Computed values

[RPBE] lone W adatom on the Ti-alloyed Al(111) surface, with Ti in 25% of top-layer sites (remark: the same calculation in r2SCAN+rVV10 missed its lab check on metal adatoms; the added element's arrangement is assumed): ΔE_ads from the free atom (negative = exothermic) = -3.728 eV